DFT results

bare a-Al2O3 surface, Ga atom (bonded to 2 C, and to O of the surface) of intact adsorbed GaMe3, surface coverage 0.90 nm⁻² by r²SCAN+rVV10 (remark: one small patch, and a learned potential made the glass; partly dissociated, with a bond stretched by over 18%; at best metastable, as a reacted form is lower) -> d_min(Ga–C) 1.94 Å, maximum bond distance r_max(Ga–C) 1.95 Å, interatomic distance of the Ga-O bond (adsorbate to substrate) 1.91 Å, Δz above the uppermost heavy atom of the adsorbate-free surface 1.9 Å